SiO2(001) surface [P-1, no. 2], O termination above Si, from the bulk band edges by DFT-HSE06 → electron affinity (EA) 3.89 eV; vs observed: SiO2 (amorphous): electron affinity 0.9 eV (300 K, approximate)
wurtzite BP(11-20) surface [P6_3mc, no. 186], BP termination above BP, from the bulk band edges by DFT-r2SCAN → electron affinity (EA) 3.78 eV
barium platinum oxide Ba2Pt3O8 [C2/m, no. 12], (100) surface, Ba termination above 3 O, from the bulk band edges by DFT-r2SCAN (remark: The ionisation energy lies outside the usual range, so it may be wrong) → electron affinity (EA) 0.61 eV
orthorhombic LaS2(201) surface, S termination above S and 2 S, from the bulk band edges by DFT-r2SCAN → electron affinity (EA) 3.91 eV
barium scandium oxide Ba3Sc2O6 [I4/mmm, no. 139], (001) surface, O termination above Ba, from the bulk band edges by DFT-r2SCAN → electron affinity (EA) 1.59 eV
K4CdCl6 [R-3c], (01-12) surface, ending in half a plane of K over Cl, from the bulk band edges by DFT-HSE06 → electron affinity (EA) 0.64 eV
Zn3Sn2O7 [Cmc21], (110) surface, ending in O over Zn, from the bulk band edges by DFT-HSE06 → electron affinity (EA) 5.45 eV
Sr2AlMoO6 [I4/mmm], (101) surface, ending in half a plane of Al over SrO3, from the bulk band edges by r2SCAN+U → electron affinity (EA) 3.53 eV
SrCoAsO5H(110) surface [P2_12_12_1, no. 19], O termination above O, Sr and AsO2, from the bulk band edges by DFT-HSE06 → electron affinity (EA) 2.81 eV
NpO2F2(0001) surface [R-3m, no. 166], O termination above NpF2, from the bulk band edges by r2SCAN+rVV10 → electron affinity (EA) 7.16 eV
AsPO4(001) surface [Pnma, no. 62], 2 O (out of PO2) termination above As, P (out of PO2) and O, from the bulk band edges by r2SCAN+rVV10 → electron affinity (EA) 2.32 eV
calcium manganese fluoride Ca4MnF10 [R-3m, no. 166], (01-15) surface, 5 F termination above Ca4Mn, from the bulk band edges by DFT-HSE06 → electron affinity (EA) 0.85 eV